HSEsol run on MgCdZn3Se5 [Imm2], (100) surface, 6.1 Å film finished: VBM depth below vacuum = 6.27 eV
HSE06@PBE run on InGaPAs, (11-20) thin film, film thickness ~8 Å, plane indexed on the ordered lattice, Sb replacing the outermost As atoms finished: VBM depth below vacuum = 5.33 eV
PBE+D3(BJ) run on BeZnSTe [R3m], (11-20) surface, 5.9 Å film finished: VBM depth below vacuum = 5.44 eV
rev-vdW-DF2 run on AgPb₄O₄Cl [P4/n], atomically thin sheet, 1 monolayer finished: VBM depth below vacuum = 5.61 eV
rev-vdW-DF2 run on α-MoO₃, atomically thin sheet, 2 layers thick finished: VBM depth below vacuum = 8.67 eV; vs lab value: MoO3 (Pnma): ionisation energy = 9.5 eV
r²SCAN+rVV10 run on MoSSe [P6₃mc], atomically thin sheet, 2 layers thick (remark: doubtful) finished: VBM depth below vacuum = 4.68 eV
LDA run on Li₂BiNbO₆(11-20) slab [R-3], 10.3-Å-thick slab finished: VBM depth below vacuum = 7.45 eV
HSE06@PBE run on Li₂PbGeS₄(1 0 0) slab [I-42m], 16.2-Å-thick slab finished: VBM depth below vacuum = 6.78 eV
PBEsol run on NiVTe₄(0 1 0) slab [P2₁/m], 3.6-Å-thick slab finished: VBM depth below vacuum = 5.04 eV
PBEsol+D3 run on BaSrCl4 [P4/mmm], (101) surface, 12.3 Å film finished: VBM depth below vacuum = 6.96 eV
PBEsol run on In₃Al₂As₅(11-20) slab [R3m], 8.4-Å-thick slab finished: VBM depth below vacuum = 5.11 eV
HSEsol run on ZnHgTe2 [R3m], (11-20) surface, 11.3 Å film finished: VBM depth below vacuum = 5.56 eV
HSE06@PBE run on HfZrO₄(0 1 0) slab [P2₁/m], 5.4-Å-thick slab finished: VBM depth below vacuum = 6.33 eV
PBEsol run on CaC2-II [C2/c], (010) surface, 8.2 Å film finished: VBM depth below vacuum = 5.30 eV
PBE0@PBE run on orthorhombic ZnGeN₂(1 0 0) slab, 13.6-Å-thick slab finished: VBM depth below vacuum = 6.83 eV
LDA run on MgZnO₂(0 0 1) slab [I4₁/amd], 4.3-Å-thick slab finished: VBM depth below vacuum = 5.03 eV